InGaZnO₄ (amorphous, low density, 4.75 g/cm³), O atom (bonded to 1 In and 2 Ga; 3.03 Å from the defect) at an O vacancy holding two H (charge +2; as one H on metal and a hydroxyl; the missing O was bonded to 2 In and 1 Zn; nearest metals In at 2.0 Å, Zn at 2.5 Å, Zn at 2.8 Å, Zn at 3.7 Å and Ga at 4.0 Å) | HSE06 on r²SCAN geometries (remark: such values missed their lab check; a learned potential made the glass; includes a lasting rearrangement of the glass) | quadrupole coupling C_Q of ¹⁷O 4.73 MHz